Calculated properties

Q: What does DFT (PBE) give for Ag substituting for Ca (4-fold site) in Ca2Sn (Pnma) (1 in 16)?
A: The calculated energy separation between the highest filled and lowest empty states is 0.000 eV.

Task: estimate the DFT (PBEsol) result for a Sn atom occupying a Nb lattice site in monoclinic TaNbP4 (No. 8) (1 in every 6 substituted).
Answer: calculated energy separation between the highest filled and lowest empty states 0.000 eV

Q: What does DFT (PBEsol) give for a neutral Cr vacancy in cubic manganese thiochromite (No. 227) (supercell size: 28 atoms) (remark: doubtful: the moment doesn't fit the electron count, so bands are partly filled on this k-mesh)?
A: The calculated energy separation between the highest filled and lowest empty states is 0.000 eV.

Q: What does PBE0 give for a neutral In vacancy (site 1 of 6) in In6PAs5 (P3m1) (36-atom cell) (remark: doubtful: the step to a band edge, which was taken from another method's bands, may not hold here)?
A: The calculated energy separation between the highest filled and lowest empty states is 0.000 eV.